PBE run on Hf2Ga(1 0 1) slab (I4/mcm), t_film = 4.2 Å finished: E_surf = 1.77 J/m²